Simulation summary

crystal & space group & functional & result \\
\hline
Sr3Ag9Zn2 & Immm & r²SCAN & 4d-projected electron count per Ag site in the occupied bands 9.9; barycentre of the filled part of the Ag 4d band referenced to the Fermi energy -4.96 eV; 3d-projected electron count per Zn site in the occupied bands 10; barycentre of the filled part of the Zn 3d band referenced to the Fermi energy -7.61 eV \\
La3AuSiSe7 & P63 & r²SCAN+rVV10 & 4p-projected electron count per Se site in the occupied bands 4.6; VBM-referenced center of mass of the occupied Se 4p partial DOS -2.31 eV \\
C₁₆H₂₆N₂O₇ & #1 & r²SCAN+rVV10 & 2p-projected electron count per N site in the occupied bands 3.7; VBM-referenced center of mass of the occupied N 2p partial DOS -5.33 eV \\
NiHf2N2 & I4/mmm & r²SCAN & 3d-projected electron count per Ni site in the occupied bands 8.7; barycentre of the filled part of the Ni 3d band referenced to the Fermi energy -2.45 eV; 5d-projected electron count per Hf site in the occupied bands 2.5; barycentre of the filled part of the Hf 5d band referenced to the Fermi energy -4.24 eV; 2p-projected electron count per N site in the occupied bands 4.2; barycentre of the filled part of the N 2p band referenced to the Fermi energy -5.73 eV \\
Hf5Mn4Pd & P4/mmm & r²SCAN & 5d-projected electron count per Hf site in the occupied bands 3.1; barycentre of the filled part of the Hf 5d band referenced to the Fermi energy -2.19 eV; 3d-projected electron count per Mn site in the occupied bands 5.8; barycentre of the filled part of the Mn 3d band referenced to the Fermi energy -1.92 eV; 4d-projected electron count per Pd site in the occupied bands 9.2; barycentre of the filled part of the Pd 4d band referenced to the Fermi energy -4.18 eV \\
Mg1 Ni2 Sc8 & #12 & r²SCAN & 3d-projected electron count per Sc site in the occupied bands 1.9; barycentre of the filled part of the Sc 3d band referenced to the Fermi energy -1.20 eV; 3d-projected electron count per Ni site in the occupied bands 8.8; barycentre of the filled part of the Ni 3d band referenced to the Fermi energy -2.38 eV \\
Ge4 Mn1 Ru1 & #140 & r²SCAN & 4p-projected electron count per Ge site in the occupied bands 2.7; barycentre of the filled part of the Ge 4p band referenced to the Fermi energy -4.05 eV \\
Fe2 O8 Pa1 W1 & #119 & r²SCAN+U & 3d-projected electron count per Fe site in the occupied bands 5.9; VBM-referenced center of mass of the occupied Fe 3d partial DOS -4.87 eV; 6d-projected electron count per Pa site in the occupied bands 1.5; VBM-referenced center of mass of the occupied Pa 6d partial DOS -4.89 eV; 5f-projected electron count per Pa site in the occupied bands 1.5; VBM-referenced center of mass of the occupied Pa 5f partial DOS -3.01 eV \\
Bi1 H1 O5 S1 & #14 & r²SCAN & 6s-projected electron count per Bi site in the occupied bands 1.9; VBM-referenced center of mass of the occupied Bi 6s partial DOS -8.05 eV; 6p-projected electron count per Bi site in the occupied bands 1.2; VBM-referenced center of mass of the occupied Bi 6p partial DOS -4.49 eV; 1s-projected electron count per H site in the occupied bands 0.3; VBM-referenced center of mass of the occupied H 1s partial DOS -5.63 eV \\
Na2S5 & Pnma & r²SCAN & 3p-projected electron count per S site in the occupied bands 4.3; VBM-referenced center of mass of the occupied S 3p partial DOS -3.26 eV \\
ordered Ta₂.₅Nb₀.₅Mn₂ & #123 & r²SCAN & 5d-projected electron count per Ta site in the occupied bands 4.0; barycentre of the filled part of the Ta 5d band referenced to the Fermi energy -2.69 eV; 4d-projected electron count per Nb site in the occupied bands 4.3; barycentre of the filled part of the Nb 4d band referenced to the Fermi energy -2.11 eV; 3d-projected electron count per Mn site in the occupied bands 6.0; barycentre of the filled part of the Mn 3d band referenced to the Fermi energy -1.93 eV \\
Ag2 Au9 Pt1 & #123 & r²SCAN & 5d-projected electron count per Pt site in the occupied bands 9.3; barycentre of the filled part of the Pt 5d band referenced to the Fermi energy -2.36 eV; 4d-projected electron count per Ag site in the occupied bands 9.9; barycentre of the filled part of the Ag 4d band referenced to the Fermi energy -4.55 eV; 5d-projected electron count per Au site in the occupied bands 9.8; barycentre of the filled part of the Au 5d band referenced to the Fermi energy -4.22 eV \\
Ag3AsO4 & C2/c & r²SCAN & 4d-projected electron count per Ag site in the occupied bands 9.8; VBM-referenced center of mass of the occupied Ag 4d partial DOS -2.56 eV; 4s-projected electron count per As site in the occupied bands 0.5; VBM-referenced center of mass of the occupied As 4s partial DOS -9.82 eV; 4p-projected electron count per As site in the occupied bands 1.2; VBM-referenced center of mass of the occupied As 4p partial DOS -6.22 eV \\
C₄H₇KO₆ & #9 & r²SCAN+rVV10 & 3p-projected electron count per K site in the occupied bands 6.0; VBM-referenced center of mass of the occupied K 3p partial DOS -10.80 eV; 1s-projected electron count per H site in the occupied bands 0.5; VBM-referenced center of mass of the occupied H 1s partial DOS -5.79 eV; 2p-projected electron count per C site in the occupied bands 2.3; VBM-referenced center of mass of the occupied C 2p partial DOS -5.15 eV \\
Co1 Fe1 Mg30 O32 & #123 & r²SCAN+U & 3d-projected electron count per Co site in the occupied bands 7.2; VBM-referenced center of mass of the occupied Co 3d partial DOS -3.61 eV; 3d-projected electron count per Fe site in the occupied bands 6.2; VBM-referenced center of mass of the occupied Fe 3d partial DOS -3.40 eV; 2p-projected electron count per O site in the occupied bands 5.5; VBM-referenced center of mass of the occupied O 2p partial DOS -3.87 eV \\
Ba1 Pt2 Sb1 Sn1 & #129 & r²SCAN & 5p-projected electron count per Sn site in the occupied bands 2.9; barycentre of the filled part of the Sn 5p band referenced to the Fermi energy -3.12 eV; 5s-projected electron count per Sb site in the occupied bands 1.7; barycentre of the filled part of the Sb 5s band referenced to the Fermi energy -9.91 eV; 5p-projected electron count per Sb site in the occupied bands 3.6; barycentre of the filled part of the Sb 5p band referenced to the Fermi energy -3.72 eV \\